Simulation summary

With r2SCAN, we obtain for Zr4MnN2 [Cmcm] a net moment of 0.00 μB/atom.
Calculations on Na$_{2}$Ti$_{6}$O$_{13}$ [#12] with r2SCAN yield a bulk modulus of 129 GPa.
With r2SCAN+rVV10 shifted to the HSE06 gap, we obtain for Zn(NH3)2Se4 [P21] a calculated onset above band gap of 0.11 eV, an onset of direct absorption at 10 per μm of 2.51 eV, a direct absorption at 589 nm of 3.6 per μm and an efficiency of an ideal solar cell 0.5 μm thick by direct absorption of 21.7 %.
Calculations on BaPaPO$_{2}$ [#99] with r2SCAN yield a distance to the next valence band of 0.00 eV.
With r2SCAN+rVV10, we obtain for Ag$_{5}$BiTe$_{4}$ [#59] a distance to the next valence band of 0.00 eV.
With r2SCAN+U, we obtain for Rb$_{2}$NaVOF$_{5}$ [#107] a mean electron mass of 18.00 m_e.
Calculations on Ta$_{4}$GeB [#124] with r2SCAN yield a reflectance (450 nm) of 50 %, a reflectance (550 nm) of 53 %, a reflectance (633 nm) of 54 % and a reflectance (650 nm) of 54 %.
Calculations on CH$_{3}$NH$_{3}$SnI$_{3}$ [#6] with r2SCAN+rVV10 yield a hole mass (along b) of 0.060 m_e, a hole mass (at 6° from [10−1]) of 0.072 m_e and a hole mass (at 6° from [101]) of 0.11 m_e.